DFT results

Task: estimate the HSE06 result for Cs₂ZnTe₂ in #72.
Answer: calculated min. direct gap 2.98 eV and calculated band-gap energy (incl. SOC) 2.70 eV

Q: What does r2SCAN give for Ba₂LuZrHO₅ in #8?
A: The magnetic moment per atom is 0.0 μ_B/atom.

Task: estimate the r2SCAN result for Rh₃PtGe₄(10-1) in #6.
Answer: surface energy σ 1.6 J m⁻²

Q: What does r2SCAN give for cubic double perovskite strontium aluminum niobate?
A: The self-trapping energy E_ST of a hole is 0.22 eV and the hole polaron level depth (ε_pol − E_VBM) is 1.07 eV.

Q: What does r2SCAN+rVV10 give for neutral V(Zr) in Zr₁₅Ag₂Hg₂Sb in #166?
A: The total magnetic moment change ΔM upon vacancy formation is 0.00 μB.

Task: estimate the r2SCAN result for HfZr₃O₈ in #121.
Answer: compression modulus 190 GPa

Task: estimate the r2SCAN result for Sc₃Hf₄Co₆ in #83.
Answer: magnetic moment per atom 0.3 μ_B/atom

Q: What does HSE06 give for HgZn₂Te₃ in #44?
A: The calculated min. direct gap is 1.38 eV and the calculated band-gap energy (incl. SOC) is 1.10 eV.

Task: estimate the vdW-DF-cx result for Sr₃Bi₄O₁₃ in #160 (remark: the magnetic order is undecided).
Answer: maximum local moment m_max 0.21 μB, μ_0M 0.01 T, abs((N_↑ − N_↓)/(N_↑ + N_↓)) at E_F 86 % and energy by which FM order is favored over the best competing order 1 meV per magnetic atom

Q: What does r2SCAN+rVV10 give for Zn₂NiRe₂TeO₁₄ in #163?
A: The compression modulus is 64 GPa.

Q: What does r2SCAN+rVV10 give for La₅Ni₂Ga₂Si₄ClF in #160?
A: The density ρ is 5.69 g/cm³, the energy relative to the most stable decomposition products is 92 meV per atom, the E_coh is 5.16 eV atom⁻¹ and the total density of states (TDOS) at E_F is 0.52 per eV per atom.

Q: What does r2SCAN give for GaZr₄Sn₃Te₂Se₂ in #111?
A: The volume is 23 A^3/atom.

Q: What does r2SCANh give for TlIn₄Al₆IrO₁₈ in #162?
A: The calculated band-gap energy (incl. SOC) is 1.52 eV, the density ρ is 6.73 g/cm³ and the energy relative to the most stable decomposition products is 68 meV per atom.

Q: What does r2SCAN give for Ta₂TeSe₂ in #11?
A: The density ρ is 9.79 g/cm³, the energy relative to the most stable decomposition products is 13 meV per atom, the E_coh is 5.36 eV atom⁻¹ and the total density of states (TDOS) at E_F is 0.39 per eV per atom.

Task: estimate the r2SCAN result for Ag₅Nb₈O₂₄ in #16.
Answer: compression modulus 140 GPa

Task: estimate the HSE06 result for RbSnGeSiP₃ in #36.
Answer: calculated min. direct gap 1.89 eV